Calculated properties

Task: estimate the r2SCAN+D3 result for amorphous Ge22Si7Sb5S52.8Se13.2 (remark: a learned potential made the glass).
Answer: per-atom formation energy -0.326 eV/atom

Task: estimate the r2SCAN result for a-(ZnO)0.626(Al2O3)0.099(SiO2)0.198(SnO2)0.077 (remark: a learned potential made the glass).
Answer: ε_s 11.0

Task: estimate the r2SCAN+rVV10 result for amorphous Ti56Ta34Te10 oxide (remark: a learned potential made the glass).
Answer: dens. 5.501 g/cm3, E 95.6 GPa, mean cationic coordination number ⟨CN⟩ 5.46, average distance between bonded atoms 1.940 Å and energy of formation ΔE_f -2.97 eV/atom

Q: What does r2SCAN with HSE06's shift give for a-(In2O3)0.575(MgO)0.268(SnO2)0.157 (remark: a learned potential made the glass)?
A: The real part of the refractive index at 633 nm is 2.084.

Task: estimate the r2SCAN result for amorphous Si55B24Ti21 oxide (remark: a learned potential made the glass).
Answer: ε_s 5.10

Q: What does r2SCAN+rVV10 give for a-Zr0.87Al0.13O1.555N0.253 (remark: a learned potential made the glass)?
A: The dens. is 5.407 g/cm3, the E is 149 GPa, the mean cationic coordination number ⟨CN⟩ is 6.20, the average distance between bonded atoms is 2.113 Å and the energy of formation ΔE_f is -3.30 eV/atom.

Q: What does r2SCAN+rVV10 give for amorphous Ta42Ge28Ti19Zr11 oxide (remark: a learned potential made the glass)?
A: The dens. is 5.660 g/cm3, the E is 82.5 GPa, the mean cationic coordination number ⟨CN⟩ is 5.15, the average distance between bonded atoms is 1.915 Å and the energy of formation ΔE_f is -2.78 eV/atom.

Task: estimate the r2SCAN+rVV10 result for a-(Al2O3)0.538(ZrO2)0.185(BaO)0.169(SiO2)0.108 (remark: a learned potential made the glass).
Answer: dens. 3.673 g/cm3, E 114 GPa, mean cationic coordination number ⟨CN⟩ 4.97, average distance between bonded atoms 2.020 Å and energy of formation ΔE_f -3.28 eV/atom